Computed values

tetragonal Nb2MoReAu2 (space group P4mm) was studied in r²SCAN, where its mass per unit volume equals 14.20 g cm⁻³, its cohesion energy equals 5.53 eV/atom and its DOS(E_F) equals 1.018 per eV per atom.

hexagonal antiperovskite Ba3SbN was studied in r2SCAN+rVV10, where its mass per unit volume equals 5.59 g cm⁻³, its decomposition energy (negative if stable) equals -138 meV per atom and its cohesion energy equals 3.99 eV/atom.

Within r²SCAN, SrIr4Ga3Bi (space group P4/nmm) is found to have a mass per unit volume of 13.19 g cm⁻³, a decomposition energy (negative if stable) of 105 meV per atom, a cohesion energy of 4.98 eV/atom and a DOS(E_F) of 0.39 per eV per atom.

hexagonal Rb12Na5MoBi6 (space group P-62m) was studied in r2SCAN+rVV10, where its mass per unit volume equals 4.13 g cm⁻³, its decomposition energy (negative if stable) equals 137 meV per atom, its cohesion energy equals 1.88 eV/atom and its DOS(E_F) equals 0.05 per eV per atom.

Within r²SCAN, KBaHf6N9 (space group P312) is found to have a mass per unit volume of 9.16 g cm⁻³, a decomposition energy (negative if stable) of -20 meV per atom and a cohesion energy of 6.68 eV/atom.

Within r²SCAN, monoclinic Li8Hf16N21 (space group C2/m) is found to have a mass per unit volume of 10.88 g cm⁻³, a decomposition energy (negative if stable) of 18 meV per atom, a cohesion energy of 6.47 eV/atom and a DOS(E_F) of 0.17 per eV per atom.

monoclinic FeNiP6 (space group C2/m) was studied in r²SCAN, where its mass per unit volume equals 4.32 g cm⁻³, its decomposition energy (negative if stable) equals -22 meV per atom, its cohesion energy equals 4.11 eV/atom and its DOS(E_F) equals 0.04 per eV per atom.

hexagonal Ta3C (space group P6_3/mmc) was studied in r²SCAN, where its mass per unit volume equals 15.23 g cm⁻³, its decomposition energy (negative if stable) equals 165 meV per atom, its cohesion energy equals 8.23 eV/atom and its DOS(E_F) equals 0.87 per eV per atom.

monoclinic Sn2Nb2O7 (space group Pc) was studied in r²SCAN, where its mass per unit volume equals 5.61 g cm⁻³, its decomposition energy (negative if stable) equals 91 meV per atom and its cohesion energy equals 5.85 eV/atom.

FeAs2O4 (space group P42/mbc) was studied in r2SCAN+U+rVV10, where its mass per unit volume equals 4.47 g cm⁻³ and its decomposition energy (negative if stable) equals 2 meV per atom.

trigonal Na2Pd2In (space group P-3m1) was studied in r2SCAN+rVV10, where its mass per unit volume equals 5.76 g cm⁻³, its decomposition energy (negative if stable) equals 64 meV per atom, its cohesion energy equals 3.04 eV/atom and its DOS(E_F) equals 0.33 per eV per atom.

orthorhombic ZnB6N6 (space group Pmm2) was studied in r²SCAN, where its mass per unit volume equals 2.46 g cm⁻³, its decomposition energy (negative if stable) equals 69 meV per atom, its cohesion energy equals 6.38 eV/atom and its DOS(E_F) equals 0.06 per eV per atom.

Within r²SCAN, triclinic La2Mo6S9 (space group P-1) is found to have a mass per unit volume of 5.43 g cm⁻³, a decomposition energy (negative if stable) of 5 meV per atom and a cohesion energy of 5.32 eV/atom.

orthorhombic TaRh (space group Pmma) was studied in r²SCAN, where its mass per unit volume equals 15.01 g cm⁻³, its decomposition energy (negative if stable) equals 54 meV per atom, its cohesion energy equals 7.13 eV/atom and its DOS(E_F) equals 0.79 per eV per atom.

monoclinic Hg2CdTeSeS (space group Cc) was studied in r2SCAN+rVV10, where its mass per unit volume equals 7.08 g cm⁻³, its decomposition energy (negative if stable) equals 51 meV per atom and its cohesion energy equals 2.18 eV/atom.

rhombohedral Mg24Pt16Zn9 (space group R3m) was studied in GGA-PBEsol, where its mass per unit volume equals 8.60 g cm⁻³, its decomposition energy (negative if stable) equals 37 meV per atom and its DOS(E_F) equals 0.38 per eV per atom.

Within r2SCAN+D4, 1T-TiTe2 (space group P-3m1) is found to have a mass per unit volume of 6.06 g cm⁻³ and a DOS(E_F) of 0.41 per eV per atom. Experiment gives it a density of 6.26 g/cm³ (CdI2 type, X-ray diffraction).

monoclinic Zr3NbP8 (space group Pm) was studied in r²SCAN, where its mass per unit volume equals 5.19 g cm⁻³, its decomposition energy (negative if stable) equals 51 meV per atom, its cohesion energy equals 5.17 eV/atom and its DOS(E_F) equals 0.26 per eV per atom.

trigonal Zr3Ta6C7 (space group P-31m) was studied in GGA-PBEsol, where its mass per unit volume equals 11.80 g cm⁻³, its decomposition energy (negative if stable) equals 19 meV per atom and its DOS(E_F) equals 0.41 per eV per atom.

Within r²SCAN, hexagonal CdScHf2N2 (space group P6_3/mmc) is found to have a mass per unit volume of 10.02 g cm⁻³, a decomposition energy (negative if stable) of 55 meV per atom, a cohesion energy of 5.96 eV/atom and a DOS(E_F) of 0.36 per eV per atom.

Within r²SCAN, trigonal Mn2Co3Ga (space group P-3m1) is found to have a mass per unit volume of 8.37 g cm⁻³, a decomposition energy (negative if stable) of 25 meV per atom, a cohesion energy of 4.10 eV/atom and a DOS(E_F) of 0.38 per eV per atom.

Within r²SCAN, rhombohedral NbMo3O11 (space group R3m) is found to have a mass per unit volume of 3.98 g cm⁻³, a decomposition energy (negative if stable) of 43 meV per atom, a cohesion energy of 5.88 eV/atom and a DOS(E_F) of 0.11 per eV per atom.

Ba2As (space group R-3m) was studied in vdW-DF-cx, where its mass per unit volume equals 3.86 g cm⁻³ and its DOS(E_F) equals 0.612 per eV per atom.

Within r²SCAN, hexagonal NaTa2N3 (space group P6_3/mmc) is found to have a mass per unit volume of 10.06 g cm⁻³, a decomposition energy (negative if stable) of 123 meV per atom and a cohesion energy of 6.30 eV/atom.